First-principles data

When orthorhombic Zn$_3$As$_2$O$_6$ (zinc orthoarsenite) (space group Pbam) is calculated with r2SCAN shifted to the HSE06 gap, the onset of direct absorption at 1 per μm is 5.03 eV, the computed onset above band gap is 0.22 eV, the onset of direct absorption at 10 per μm is 5.18 eV, the direct absorption at 589 nm is 0.00 per μm and the efficiency of an ideal solar cell 0.5 μm thick by direct absorption is 0.0 %. We ran r2SCAN shifted to the HSE06 gap on tetragonal potassium lithium tantalum oxide K$_2$LiTaO$_4$ (space group I$\bar{4}$) and found that its onset of direct absorption at 1 per μm is 6.75 eV, its computed onset above band gap is 0.82 eV, its onset of direct absorption at 10 per μm is 7.16 eV, its direct absorption at 589 nm is 0.00 per μm and its efficiency of an ideal solar cell 0.5 μm thick by direct absorption is 0.0 %. When monoclinic barium zinc hydride BaZn$_2$H$_6$ (space group C2/m) is calculated with r2SCAN shifted to the HSE06 gap, the onset of direct absorption at 1 per μm is 4.06 eV, the computed onset above band gap is 0.90 eV, the onset of direct absorption at 10 per μm is 4.74 eV, the direct absorption at 589 nm is 0.00 per μm and the efficiency of an ideal solar cell 0.5 μm thick by direct absorption is 0.0 %. We ran r2SCAN shifted to the HSE06 gap on K3EuSi2O7 (space group P63/mmc) and found that its onset of direct absorption at 1 per μm is 3.53 eV, its computed onset above band gap is 0.02 eV, its onset of direct absorption at 10 per μm is 8.65 eV, its direct absorption at 589 nm is 0.00 per μm and its efficiency of an ideal solar cell 0.5 μm thick by direct absorption is 0.9 %. We ran r2SCAN+rVV10 shifted to the HSE06 gap on CsLiZnCl4 (space group P21/m) and found that its onset of direct absorption at 1 per μm is 6.11 eV, its computed onset above band gap is 0.26 eV, its onset of direct absorption at 10 per μm is 6.91 eV, its direct absorption at 589 nm is 0.00 per μm and its efficiency of an ideal solar cell 0.5 μm thick by direct absorption is 0.0 %. We ran r2SCAN shifted to the HSE06 gap on monoclinic rubidium potassium sodium fluoride Rb$_2$K$_3$NaF$_6$ (space group C2/m) and found that its onset of direct absorption at 1 per μm is 7.98 eV, its computed onset above band gap is 0.06 eV, its onset of direct absorption at 10 per μm is 8.74 eV, its direct absorption at 589 nm is 0.00 per μm and its efficiency of an ideal solar cell 0.5 μm thick by direct absorption is 0.0 %. When VO2F (space group P1) is calculated with r2SCAN shifted to the HSE06 gap, the onset of direct absorption at 1 per μm is 3.16 eV, the computed onset above band gap is 0.20 eV, the onset of direct absorption at 10 per μm is 3.70 eV, the direct absorption at 589 nm is 0.00 per μm and the efficiency of an ideal solar cell 0.5 μm thick by direct absorption is 3.4 %. We ran r2SCAN shifted to the HSE06 gap on monoclinic barium titanium vanadium oxide BaTiV$_2$O$_8$ (space group C2/m) and found that its onset of direct absorption at 1 per μm is 4.05 eV, its computed onset above band gap is 0.19 eV, its onset of direct absorption at 10 per μm is 4.52 eV, its direct absorption at 589 nm is 0.00 per μm and its efficiency of an ideal solar cell 0.5 μm thick by direct absorption is 0.0 %. We ran r2SCAN+rVV10 shifted to the HSE06 gap on rhombohedral PbZrO$_3$ (lead zirconate) (space group R$\bar{3}$) and found that its onset of direct absorption at 1 per μm is 4.64 eV, its computed onset above band gap is 0.77 eV, its onset of direct absorption at 10 per μm is 4.66 eV, its direct absorption at 589 nm is 0.00 per μm and its efficiency of an ideal solar cell 0.5 μm thick by direct absorption is 0.0 %. We ran r2SCAN shifted to the HSE06 gap on monoclinic lithium zinc hydride Li$_4$ZnH$_6$ (space group Cc) and found that its onset of direct absorption at 1 per μm is 5.52 eV, its computed onset above band gap is 0.34 eV, its onset of direct absorption at 10 per μm is 5.70 eV, its direct absorption at 589 nm is 0.00 per μm and its efficiency of an ideal solar cell 0.5 μm thick by direct absorption is 0.0 %. We ran r2SCAN+rVV10 shifted to the HSE06 gap on NH4InBr4 (space group I41/a) and found that its onset of direct absorption at 1 per μm is 4.05 eV, its computed onset above band gap is 0.03 eV, its onset of direct absorption at 10 per μm is 4.54 eV, its direct absorption at 589 nm is 0.00 per μm and its efficiency of an ideal solar cell 0.5 μm thick by direct absorption is 0.0 %. We ran r2SCAN shifted to the HSE06 gap on tetragonal lanthanum actinium copper oxide LaAcCuO$_4$ (space group I4mm) and found that its onset of direct absorption at 1 per μm is 3.38 eV, its computed onset above band gap is 0.38 eV, its onset of direct absorption at 10 per μm is 3.51 eV, its direct absorption at 589 nm is 0.00 per μm and its efficiency of an ideal solar cell 0.5 μm thick by direct absorption is 1.6 %. When triclinic barium platinum oxide Ba$_4$Pt$_3$O$_9$ (space group P1) is calculated with r2SCAN shifted to the HSE06 gap, the onset of direct absorption at 1 per μm is 3.57 eV, the computed onset above band gap is 0.19 eV, the onset of direct absorption at 10 per μm is 4.07 eV, the direct absorption at 589 nm is 0.00 per μm and the efficiency of an ideal solar cell 0.5 μm thick by direct absorption is 1.0 %. We ran r2SCAN+rVV10 shifted to the HSE06 gap on orthorhombic potassium lead actinium chloride KPb$_2$AcCl$_8$ (space group Pmmm) and found that its onset of direct absorption at 1 per μm is 4.94 eV, its computed onset above band gap is 0.58 eV, its onset of direct absorption at 10 per μm is 5.55 eV, its direct absorption at 589 nm is 0.00 per μm and its efficiency of an ideal solar cell 0.5 μm thick by direct absorption is 0.0 %. We ran r2SCAN+rVV10 shifted to the HSE06 gap on Rb2AsHCl6 (space group Cm) and found that its onset of direct absorption at 1 per μm is 4.44 eV, its computed onset above band gap is 0.29 eV, its onset of direct absorption at 10 per μm is 4.60 eV, its direct absorption at 589 nm is 0.00 per μm and its efficiency of an ideal solar cell 0.5 μm thick by direct absorption is 0.0 %. We ran r2SCAN+rVV10 shifted to the HSE06 gap on orthorhombic barium chloride and found that its onset of direct absorption at 1 per μm is 6.94 eV, its computed onset above band gap is 0.65 eV, its onset of direct absorption at 10 per μm is 7.33 eV, its direct absorption at 589 nm is 0.00 per μm and its efficiency of an ideal solar cell 0.5 μm thick by direct absorption is 0.0 %.